First-principles data

At the PET-OMat-S (machine-learned potential) level, Pb10SSeTe8 (C2/m, monoclinic) shows a bulk modulus K of 38 GPa.
According to HSE12, Ag2Sr2PSb (P-6m2, hexagonal) has a bulk modulus K of 51 GPa.
According to SevenNet-l3i5 (machine-learned potential), Cu2SrSbF8 (P-1, triclinic) has a bulk modulus K of 46 GPa.
At the r2SCAN level, InCo2Ge (Fm-3m, cubic) (remark: doubtful) shows a bulk modulus K of 148 GPa.
According to EAM (force field), AlCuTi2 (Pmmm, orthorhombic) (remark: doubtful: it relaxed to a cell whose proportions differ from the given one's by over 8%) has a bulk modulus K of 95 GPa.
At the PET-OMAD-S (machine-learned potential) level, Cu2B2S3Se (Pc, monoclinic) shows a bulk modulus K of 115 GPa.
According to SevenNet-l3i5 (machine-learned potential), Ti2Sr2O5 (P4/mmm, tetragonal) has a bulk modulus K of 116 GPa.
At the LDA level, HgGeSe (P3m1, trigonal) shows a bulk modulus K of 53 GPa.
According to PBEsol, Cd4SeSPo2 (Aem2, orthorhombic) has a bulk modulus K of 45 GPa.
When BaO (Fm-3m) is measured, the bulk modulus is 70.7 GPa (298 K, adiabatic). At the PBEsol level, NaCl-type BaO shows a bulk modulus K of 78 GPa.
At the r2SCAN level, AgLa3O6 (P2/m, monoclinic) shows a bulk modulus K of 121 GPa.
According to r2SCAN, MnVCaP2 (I-4m2, tetragonal) (remark: doubtful) has a bulk modulus K of 59 GPa.
Experimentally, TiCaO3 (Pnma) has a bulk modulus of 177 GPa (perovskite, adiabatic aggregate value). According to rigid-ion Morse (force field), orthorhombic TiCaO3 (Pnma, orthorhombic) has a bulk modulus K of 183 GPa.
According to HSEsol, Nb4Hf (C2/m, monoclinic) has a bulk modulus K of 167 GPa.
At the HSE06 level, PbMg3H2 (Cmcm, orthorhombic) shows a bulk modulus K of 49 GPa.
According to SevenNet-l3i5 (machine-learned potential), ZrHfCu (P4/nmm) has a bulk modulus K of 105 GPa.
At the rev-vdW-DF2 level, ScSeF (C2/m) (on the lattice of InSeF) shows a bulk modulus K of 17 GPa.
At the PET-OMAD-S (machine-learned potential) level, WNb2Mo4 (R3m) shows a bulk modulus K of 220 GPa.
According to MACE-MPA-0 (machine-learned potential), Ni2MnCo7 (P3m1, trigonal) has a bulk modulus K of 190 GPa.
At the PET-OMat-S+D3(BJ) (machine-learned potential) level, ordered Sc2S1.5Te1.5 (Cm, monoclinic) shows a bulk modulus K of 38 GPa.
According to r2SCAN, ordered Ba0.25Ca0.75Se (Cmmm, orthorhombic) has a bulk modulus K of 48 GPa.
According to PBEsol, GaAg3Sr4 (Pmm2, orthorhombic) (keeping the Sr4Zn3Ga lattice) has a bulk modulus K of 34 GPa.
According to PBEsol, Al2Mg3Se6 (R3, rhombohedral) has a bulk modulus K of 33 GPa.
At the HSE06+D3(BJ) level, C6H8N3O5Re (P-1, triclinic) shows a bulk modulus K of 12 GPa.
According to PBEsol, Y4FeNi3 (I4/mmm) has a bulk modulus K of 96 GPa.
According to PET-MAD-S 1.6+D3(BJ) (machine-learned potential), NaCdF3 (Pm-3m) has a bulk modulus K of 68 GPa.
According to PBEsol, SrBa2Br6 (P-62m, hexagonal) has a bulk modulus K of 34 GPa.
According to r2SCAN, In2Al2PSb3 (P-4m2) has a bulk modulus K of 54 GPa.
According to PBEsol, MgCd2S3 (Cc, monoclinic) has a bulk modulus K of 60 GPa.
According to PET-OMAD-S (machine-learned potential), Cd3S2Se (C2/c, monoclinic) has a bulk modulus K of 72 GPa.
At the PBEsol level, ScZr2Mg2 (I4/mmm, tetragonal) shows a bulk modulus K of 64 GPa.
According to PET-MAD-S 1.6+D3(BJ) (machine-learned potential), C10F4N4S4 (P2_1/c, monoclinic) has a bulk modulus K of 9 GPa.